* CoAlB₃O₇(OH) (P2₁/m): HSE06 calculated VBM–CBM gap 4.18 eV
* LiGaAl2As2Se2 (P-4m2): r2SCAN volume per atom 22.9 Å³ per atom
* Al2HfSe5 (P21/m): r2SCAN+rVV10 volume per atom 26.5 Å³ per atom
* Ti₂Fe₄GeSb (P4/mmm): r2SCAN G 92 GPa, modulus of elasticity in tension 225 GPa
* Y₃O₄ (P2₁/c): r2SCAN+rVV10 volumetric mass density 4.85 g/cm3, decomposition energy (negative if stable) 51 meV/atom, atomisation energy per atom 7.17 eV per atom
* RhV₂O₅ (C2/c): r2SCAN+U largest site-resolved magnetic moment 1.13 μB, saturation magnetisation μ_0M_s 0.42 T, modulus of the electron spin polarization P(E_F) 100 %, min(E_non-FM) − E_FM 21.9 meV per magnetic atom
* Na₂HgGe (P6₃/mmc): r2SCAN+rVV10 compression modulus 33 GPa
* WFe₅Si₂ (P4̄m2): r2SCAN volume per atom 12.1 Å³ per atom
* LuVRu₄Sn₂(211) (P4/mmm): r2SCAN γ_surf 2.18 J/m2
* Pr₃Pt₃Bi₄ (I4̄3d), spin-unpolarized: r2SCAN E_form -0.96 eV per atom
* CsInO₂ (R3̄m): derived from AFQMC on cohesion (with the RPA's size correction) correlation part of the cohesive energy 2.00 eV per atom
* TiV₂N₃ (P3̄m1), double counting: following, bands: r2scan, kelvin: 600: r2SCAN+DMFT at 600 K, paramagnetic calculated paramagnetic-phase band gap from dynamical mean-field theory 0.0 eV
* Nb₂MoO₆ (P2₁/c): r2SCAN calculated VBM–CBM gap 0.00 eV
* VCo₂Pt (I4̄m2): r2SCAN volumetric mass density 12.14 g/cm3, decomposition energy (negative if stable) 61 meV/atom, atomisation energy per atom 5.23 eV per atom, total density of states (TDOS) at E_F 0.57 per eV per atom
* Rb2PbCl6 (Fm-3m): Slack's formula on r2SCAN's elastic constants lattice thermal conductivity at 300 K from the Slack model 0.6 W m-1 K-1
* La3ScO6 (Pm), no spin: r2SCAN+U volume per atom 14.9 Å³ per atom
* Fe₆Zn (C2/m): r2SCAN volumetric mass density 7.90 g/cm3, decomposition energy (negative if stable) 8 meV/atom, atomisation energy per atom 4.21 eV per atom, total density of states (TDOS) at E_F 0.63 per eV per atom
* GaHfSbO₆ (P2₁): r2SCAN+rVV10 volume per atom 11.1 Å³ per atom
* VPd₅S (P4/mmm): r2SCAN total magnetic moment per atom 0.00 μB per atom
* YTiN₂ (C2/m): r2SCAN volumetric mass density 5.68 g/cm3, decomposition energy (negative if stable) 86 meV/atom, atomisation energy per atom 6.46 eV per atom, total density of states (TDOS) at E_F 0.31 per eV per atom
* Y₂Mn₂Te₅ (C2/m): r2SCAN+rVV10 volume per atom 32.9 Å³ per atom
* Ti₄CrMnInSb (Pmm2): r2SCAN E_form -0.22 eV per atom
* Al₂MoO₆ (C2): AFQMC on cohesion (against r2SCAN) AFQMC correction to E_coh -0.04 eV per atom
* gadolinium(II) oxide (GdO) (Fm3̄m): r2SCAN volumetric mass density 9.94 g/cm3, atomisation energy per atom 6.39 eV per atom, total density of states (TDOS) at E_F 0.37 per eV per atom
* chalcopyrite zinc germanium diarsenide (I4̄2d): HSE06 calculated VBM–CBM gap 1.11 eV; vs experiment: band gap = 1.15 eV (chalcopyrite, at Γ)
* plumbous bromide (PbBr₂) (Fm3̄m): r2SCAN, harmonic lowest Γ-point optical phonon frequency (r2SCAN, negative if imaginary) 45 1/cm, largest vibrational wavenumber at the Brillouin-zone centre (r2SCAN, LO shift omitted) 115 1/cm, r2SCAN minimum phonon frequency ω_min over cell-doubling modes (< 0 if imaginary) -11 1/cm, phonon ω_min (r2SCAN, negative if imaginary, else 0) -11 1/cm, highest frequency in the r²SCAN phonon dispersion 133 1/cm
* Mg₄HfN₄ (Pbcn), spin-unpolarized: r2SCAN volume per atom 12.5 Å³ per atom
* LaTi₃O₆ (P2₁/c): r2SCAN+U largest site-resolved magnetic moment 0.68 μB, saturation magnetisation μ_0M_s 0.00 T, min(E_non-FM) − E_FM -42 meV per magnetic atom
* Ni₃MnFeGaO₈(112̄0) (R3m): r2SCAN+U γ_surf 1.72 J/m2
* Ti₃CrCo₄Si₄ (Pmc2₁): PBEsol+DMFT at 600 K with a fixed double counting, paramagnetic calculated paramagnetic-phase band gap from dynamical mean-field theory 0.0 eV, correlation-induced mass enhancement calculated with DMFT 1.64, DMFT Sommerfeld coefficient per mole of formula units 40.8 mJ/(mol K²), instantaneous local moment (DFT+DMFT) 2.57 μB, long-time local moment from DMFT 1.53 μB
* CdCoS₂ (R3m): HSE06 calculated minimum direct band gap 2.92 eV, volumetric mass density 4.37 g/cm3, decomposition energy (negative if stable) 39 meV/atom
* SrV₂O₄Se₂ (P1): r2SCAN+U volume per atom 16.5 Å³ per atom